Calculated properties

r²SCAN predicts that Ru on Ta's site in Ta4N3 [I4/mmm] (an ordered alloy, the lowest of the inequivalent sites) (remark: not checked against measurements) has an E<sub>sol</sub>(Ru), μ_Ru = E<sub>bulk</sub>(Ru), μ_Ta = E<sub>bulk</sub>(Ta) of 2.28 eV.

r2SCAN on r2SCAN+rVV10 geometries gives a surface Mo atom (bonded to 2 O and 10 Mo, and to N of the adsorbate; 1.0 Å below the adsorbate-free surface's top heavy atom) beside intact adsorbed N2O on Mo(110) surface with a 1/2 ML (2×1) oxygen overlayer in threefold sites (coverage 0.89 per nm²) (remark: at best metastable, as a reacted form is lower) a ground-state Bader charge of Mo of 0.91 e and a QTAIM charge of Mo in the presence of the core hole, including the hole's charge of 0.44 e.

CCSD(T)//ωB97X-D3(BJ) gives the gas-phase dissociation GaH3(NMe3) → GaH3 + NMe3 (remark: not checked against measurements) a bond dissociation energy at 0 K of 1.15 eV.

B3LYP-D4/C-PCM predicts that the intermediate in the aqueous oxidation of the Si-H bond of Si(OH)-H on an edge of a ten-atom cage cut from silicon and capped with H, as on a (100) face (a cluster model of silicon) by peracetic acid (3 further explicit waters, etchant at 1 mol/L, multistep oxidation; at this point: adduct) has a silicon–hydrogen separation along the bond to the leaving group of 1.477 Å.

RPBE on rescaled rev-vdW-DF2 geometries predicts that a layer of atomic F on the Si-terminated C54-TiSi2(111) surface (axes a < b < c, 10.3 F atoms/nm²) (remark: the same calculation in rev-vdW-DF2 missed its lab check on pure metals; the clean surface is partly reconstructed; the layer reconstructs the surface, and other reconstructions may be lower) has a mean adsorption energy per F atom (F taken from gaseous HF minus ½ H2, negative if exothermic) of -1.06 eV.

PBE0-D3(BJ)//ωB97X-D3(BJ) predicts that the gas-phase dissociative ionization e⁻ + PdMe → Pd⁺ + CH3 + 2 e⁻ (remark: not checked against measurements) has an E<sub>th</sub> (thermochemical, 0 K) of 10.19 eV.

DD-r2SCAN predicts that Ni<sub>Al</sub> in w-AlN (in its lowest form at each charge) (remark: not checked against measurements) has a P<sub>min</sub> (q = -1, E<sub>F</sub> at VBM), lowest principal value of the elastic dipole tensor P<sub>ij</sub> (P > 0 for expansion) of -1.5 eV, an intermediate principal value of the force dipole tensor (elastic dipole, positive for dilation of the crystal) in the -1 charge state, E<sub>F</sub> at the valence band top of 8.9 eV and a most positive principal value of the elastic dipole tensor for charge state -1, Fermi level pinned at the VBM (positive for an expansive defect) of 10.7 eV.

r²SCAN gives an O atom (bonded to 1 In and 2 Zn; 3.80 Å from the defect) at interstitial H (charge -1; as H on metal; nearest metals Zn at 1.6 Å, In at 2.0 Å, Zn at 3.0 Å, Ga at 3.1 Å and Zn at 3.2 Å) in amorphous oxide with a metal composition of In:Ga:Zn = 5:1:6 (remark: not checked against measurements; a learned potential made the glass; usually not the lowest form at this charge; without the cell's charged background, about 0.2 eV higher per unit of positive charge; with the core hole its sign may differ) an initial-state O 1s core-level binding energy shift relative to the O average in the defect-free film of 0.34 eV and an initial-state O 1s core-level binding energy shift relative to the same atom in the defect-free structure of 0.05 eV.

r2SCAN on r2SCAN+rVV10 geometries predicts that a Cl atom (in ClF2; bonded to 2 F, and to O of the surface) of reacted ClF3 (split into ClF2HO (with OH from the slab, with no bond to the surface) and F (on Si)) on silanol-terminated SiO<sub>2</sub> (α-cristobalite, (101) face) with 4.9 single ≡Si–OH sites per nm² (coverage 0.61 per nm²) (remark: other products may be lower; less sure, as electrons probably drifted into a level that the hole pulls down) has a QTAIM charge of Cl in the presence of the core hole, including the hole's charge of 1.21 e and a screening electrons gained by the adsorbate with the core hole (Bader count, which overstates charge transfer) of 0.48.

optB86b-vdW on r2SCAN geometries predicts that Li migration by the vacancy mechanism in HfN [Fm-3m] (on Hf's site, paired with a vacancy of Hf) (remark: not checked against measurements) has a solute–vacancy binding enthalpy at 0 K (positive when the pair is bound) of 0.00 eV.

optB88-vdW//rev-vdW-DF2 gives O2 adsorbed on Al/Rh-terminated RhAl(110) (remark: the same calculation in rev-vdW-DF2 missed its lab check on binding energies; some starts fell apart, so it may be short-lived) a Gibbs free energy change on adsorption (harmonic) at 200 °C and 10 Pa of -0.44 eV, a Gibbs free energy change on adsorption (harmonic) at 300 °C and 10 Pa of -0.20 eV and a Gibbs free energy change on adsorption (harmonic) at 400 °C and 10 Pa of 0.05 eV.

PBEsol predicts that Rh/Cu(100), single adatom at a close-packed step (remark: the adatom is metastable, as it's lower once it enters or rearranges the surface) has an energy at the lower step edge relative to the terrace of -0.606 eV.

ωB97X-D3(BJ) gives gaseous GeMe2Br2⁻ (doublet, anion of: dibromodimethylgermane) a distance between the central Ge atom and a coordinating C atom of 1.975 Å, a distance between the central Ge atom and a coordinating Br atom of 2.584 Å, an angle between two Ge–Br bonds of 157 °, an angle subtended at Ge by Br and C of 97 ° and an angle between two Ge–C bonds of 107 °.

PBEsol gives the Σ89 (850)[001] symmetric tilt grain boundary in fcc Rh (remark: not checked against measurements) a separation energy of 4.28 J/m2.

HSE06 gives a Hf atom (bonded to 6 O at 2.06 to 2.59 Å and 1 Si at 2.68 Å; 1.7 Å from the defect's centre; 1.2 Å into the orthorhombic Hf0.5Zr0.5O2 from the interface) at an O vacancy (charge -2; 0.3 Å into the orthorhombic Hf0.5Zr0.5O2 from the interface) in a stack of o-Hf<sub>0.5</sub>Zr<sub>0.5</sub>O<sub>2</sub>(100) on a-SiO<sub>2</sub> (remark: one small model of the interface; the alloy is an ordered stand-in) a ground-state intrinsic atomic orbital (IAO) charge on the hafnium atom of 1.12 e.

PBEsol on rescaled r2SCAN geometries predicts that a freestanding 0.75-nm-thick (101)-oriented thin film of CuAl<sub>2</sub> [I4/mcm] (12 atomic layers, both faces Al-terminated and cut 0.34 Å above the next Cu layer, 300 K, current along [1-1-1]) (remark: not checked against measurements) has a Sharvin conductance per width G<sub>Sh</sub>/W at a Fermi-level offset of -0.2 eV of 6.74 G₀/nm, a Sharvin conductance per width G<sub>Sh</sub>/W at a Fermi-level offset of -0.1 eV of 6.41 G₀/nm, a Sharvin conductance per width G<sub>Sh</sub>/W at a Fermi-level offset of +0.1 eV of 7.27 G₀/nm and a Sharvin conductance per width G<sub>Sh</sub>/W at a Fermi-level offset of +0.2 eV of 7.85 G₀/nm.